Simulation summary

At the WC level, a sheet of GaIn5Se3Te2S (remark: doubtful: it includes the strain energy of another functional's geometry) shows a mixing energy relative to isostructural In6Se3Te2S and Ga6Se3Te2S sheets of 1.313 meV atom⁻¹.